First-principles data

HfZrV6Ge4 [Amm2], +1.2% biaxial strain in the (001) plane by mBEEF (remark: doubtful: the average over energy may be far from the value at the Fermi level itself, and can even change the other way) → density of states within about 0.4 eV of the Fermi energy 0.501 states/eV per atom
La2AsSb [R-3m, #166] by OFR2 → density of states within about 0.4 eV of the Fermi energy 0.188 states/eV per atom
Al4Ga4AsPSb6 [Cm, #8] by DFT-PBEsol → density of states within about 0.4 eV of the Fermi energy 0.062 states/eV per atom
lanthanum manganese platinum arsenide La2MnPt3As4 [P-4m2, #115], nonmagnetic calculation by DFT-r2SCAN → density of states within about 0.4 eV of the Fermi energy 0.505 states/eV per atom, energy relative to the FM-initialized state 1601 meV per Mn atom
HfTi2VN4 [Cm], on the lattice of HfZr2VN4 by DFT-HSE06 → density of states within about 0.4 eV of the Fermi energy 0.210 states/eV per atom, spin polarisation in the vicinity of the Fermi level -2.10 %, highest spin moment of any atom 2.027 Bohr magnetons
Re3FeCo4 intermetallic [I4/mmm, #139] by DFT (LDA) (remark: doubtful) → density of states within about 0.4 eV of the Fermi energy 1.125 states/eV per atom, spin polarisation in the vicinity of the Fermi level -4.80 %, highest spin moment of any atom 1.518 Bohr magnetons
platinum tin niobium sulfide PtSn2Nb2S10 [P-3m1, #164], under an applied pressure of 4 GPa by r2SCAN+D3(BJ) → density of states within about 0.4 eV of the Fermi energy 0.252 states/eV per atom
In3Al2GaN5As [Cm] by DFT-PBEsol → density of states within about 0.4 eV of the Fermi energy 0.091 states/eV per atom
CrRh2Pb intermetallic [I4/mmm, #139], (001) in-plane biaxial strain of +2%, no out-of-plane cell relaxation by PBEsol+SOC → density of states within about 0.4 eV of the Fermi energy 0.725 states/eV per atom, highest spin moment of any atom 3.086 Bohr magnetons, maximum on-site orbital magnetic moment (absolute value) 0.004 Bohr magnetons
tin silicide SnSi3 [P3m1, #156] by MS-PBEl → density of states within about 0.4 eV of the Fermi energy 0.077 states/eV per atom
Mg4Sc6HfZr intermetallic [I4/mmm, #139], -1% biaxial strain parallel to (001) by rev-vdW-DF2 → density of states within about 0.4 eV of the Fermi energy 1.116 states/eV per atom
CaPd6Bi intermetallic [Amm2, #38] by DFT-r2SCAN → density of states within about 0.4 eV of the Fermi energy 0.435 states/eV per atom, energy difference ΔE with respect to the P4/mmm ordered configuration -5.930 meV atom⁻¹
CoIr6Al intermetallic [P4/mmm, #123] by SOGGA → density of states within about 0.4 eV of the Fermi energy 0.817 states/eV per atom
Zr6C3N2 [C2/m] by DFT-PBEsol → density of states within about 0.4 eV of the Fermi energy 0.309 states/eV per atom
Ba4Li8SnBiAs6 [I-42m] by DFT-PBEsol → density of states within about 0.4 eV of the Fermi energy 0.393 states/eV per atom
MnAu9Cu2 intermetallic [P4/mmm, #123], under an applied pressure of 15 GPa by DFT-r2SCAN → density of states within about 0.4 eV of the Fermi energy 0.309 states/eV per atom, spin polarisation in the vicinity of the Fermi level -21.10 %, highest spin moment of any atom 4.227 Bohr magnetons
TaNbAl6 intermetallic [Cmmm, #65] by DFT-r2SCAN → density of states within about 0.4 eV of the Fermi energy 0.150 states/eV per atom
Mg6RhPt5 intermetallic [Cmmm, #65] by LDA (VWN) → density of states within about 0.4 eV of the Fermi energy 0.255 states/eV per atom
manganese vanadium boride MnV5B8 [C2, #5], -1.5% biaxial strain parallel to (100) by DFT-PBEsol → density of states within about 0.4 eV of the Fermi energy 0.486 states/eV per atom, E_strain 8.119 meV atom⁻¹, average in-plane stress (tensile positive) -11.26 GPa, spin polarisation in the vicinity of the Fermi level 2.30 %
strontium indium oxide Sr7In3O2 [Cmmm, #65] by DFT-r2SCAN → density of states within about 0.4 eV of the Fermi energy 0.406 states/eV per atom
strontium chromium carbide Sr4Cr2C [I41/amd, #141] by MS-PBEl (remark: not the ground state) → density of states within about 0.4 eV of the Fermi energy 0.809 states/eV per atom, spin polarisation in the vicinity of the Fermi level 11.08 %, highest spin moment of any atom 4.301 Bohr magnetons
calcium cobalt copper boride CaCo3CuB [P6/mmm, #191], (0001) in-plane biaxial strain of +1.5%, no out-of-plane cell relaxation by DFT-PBEsol → density of states within about 0.4 eV of the Fermi energy 1.129 states/eV per atom, spin polarisation in the vicinity of the Fermi level -62.60 %, highest spin moment of any atom 0.898 Bohr magnetons, E_strain 4.827 meV atom⁻¹, average in-plane stress (tensile positive) 4.070 GPa
NbWTa2Te8 [Pmm2] by rev-vdW-DF2 → density of states within about 0.4 eV of the Fermi energy 0.650 states/eV per atom
zinc aluminum boride ZnAl2B6 [P6/mmm, #191], P6/mmm atomic arrangement with 50% mixed pairs by HSE12s → density of states within about 0.4 eV of the Fermi energy 0.085 states/eV per atom
calcium niobium tin germanide Ca2Nb2SnGe [Cmcm, #63], -0.5% [010] uniaxial strain by r2SCAN+SOC → density of states within about 0.4 eV of the Fermi energy 0.613 states/eV per atom
Ti5NbNi6 [Immm] by DFT-r2SCAN → density of states within about 0.4 eV of the Fermi energy 0.906 states/eV per atom, G_Hill 40.87 GPa, aggregate Young's modulus Y (VRH) 113.8 GPa, Poisson's ratio ν_H in the Hill approximation 0.392, polycrystalline longitudinal sound velocity 5.708 km/s, transverse sound velocity v_t of the polycrystalline aggregate 2.403 km/s
NbSi6C3Ge4 [R3m, #160] by SOGGA → density of states within about 0.4 eV of the Fermi energy 0.266 states/eV per atom
Ga7N2As3Sb2 [R3m, #160], under an applied pressure of 1 GPa by DFT-r2SCAN → density of states within about 0.4 eV of the Fermi energy 0.120 states/eV per atom
Si9C7 [P3m1, #156] by DFT (LDA) (remark: doubtful: the cell's symmetry or starting geometry may have kept it from a lower structure) → density of states within about 0.4 eV of the Fermi energy 0.204 states/eV per atom
AlIn5P2As4 [P4mm, #99], ε = +2% along [110], all other strain components zero by DFT-PBEsol → density of states within about 0.4 eV of the Fermi energy 0.465 states/eV per atom, E_strain 3.600 meV atom⁻¹, axial stress under uniaxial loading (tensile positive) 2.699 GPa
iron indium tin oxide FeIn2SnO6 [R-3, #148], collinear AFM, moments changing sign from one (0001) plane to the next by DFT-PBEsol → density of states within about 0.4 eV of the Fermi energy 0.393 states/eV per atom, highest spin moment of any atom 3.547 Bohr magnetons, total energy with respect to the ferromagnetically initialised solution -11.10 meV per Fe atom
Cu4AlGa intermetallic [Pmmm, #47] by HSEsol → density of states within about 0.4 eV of the Fermi energy 0.186 states/eV per atom